Calculated properties

- surface-hydroxylated m-ZrO2(-111) (4.5 OH_br/nm²), O atom (bonded to O and 3 Zr of the surface) of adsorbed atomic O, coverage 0.75 per nm²: PBEsol ΔSCF on r2SCAN+rVV10 geometries (remark: its lab check passed, but had no case like this; a bond of the surface opens; less sure, as electrons probably drifted into a level that the hole pulls down) core-level O 1s binding energy (from the vacuum level of the adsorbate-free surface, calibrated to one measured line) 537.15 eV, core-level O 1s binding-energy shift (relative to the substrate's own line) 2.32 eV
- pristine anatase TiO2(101), surface O atom (bonded to 2 Ti, and to Al of the adsorbate; 0.1 Å above the adsorbate-free surface's top heavy atom) beside intact adsorbed AlMe3, coverage 0.86 per nm²: HSE06 ΔSCF on r2SCAN+rVV10 geometries (remark: its lab check passed, but had no case like this) core-level O 1s binding energy (from the vacuum level of the adsorbate-free surface, calibrated to one measured line) 535.92 eV, core-level O 1s binding-energy shift (relative to the substrate's own line) 0.28 eV
- amorphous HfO2 bearing 6.7 fluorine atoms per square nanometer, O atom (bonded to H and O, and to Hf of the surface; donating an H bond to F; one of 2 alike) of intact adsorbed H2O2, coverage 0.84 per nm²: r2SCAN ΔSCF on r2SCAN+rVV10 geometries (remark: its lab check passed, but had no case like this; one small patch, and a learned potential made the glass; the surface is metastable, as it has a lower form; a bond of the surface opens; less sure, as electrons probably drifted into a level that the hole pulls down) core-level O 1s binding energy (from the vacuum level of the adsorbate-free surface, calibrated to one measured line) 540.73 eV, core-level O 1s binding-energy shift (relative to the substrate's own line) 5.10 eV, final-state (screening) part of the O 1s shift (relative to the substrate's own line) 1.34 eV
- (101)-oriented α-cristobalite SiO2 with a single-silanol surface concentration of 4.9 × 10¹⁴ cm⁻², O atom (in C3H8O3V; bonded to V; accepting an H bond from O) of the adsorbed product of the step O-VO(OiPr)2* + H2O → O-VO(OH)(OiPr)* + iPrOH (earlier: VO(OiPr)3 binds at O-H and loses OiPr as iPrOH), coverage 0.61 per nm²: r2SCAN ΔSCF on r2SCAN+rVV10 geometries (remark: its lab check passed, but had no case like this; the product may have lower forms) core-level O 1s binding energy (from the vacuum level of the adsorbate-free surface, calibrated to one measured line) 536.94 eV, core-level O 1s binding-energy shift (relative to the substrate's own line) -1.04 eV, initial-state part of the O 1s shift (relative to the substrate's own line) 0.31 eV, final-state (screening) part of the O 1s shift (relative to the substrate's own line) -1.35 eV